Simulation summary

With DFT-PBEsol, we obtain for Ga3AlP3Sb (R3m) (on the lattice of Ga3AlP3As) a density of states within about 0.2 eV of the Fermi level of 0.050 states/eV per atom.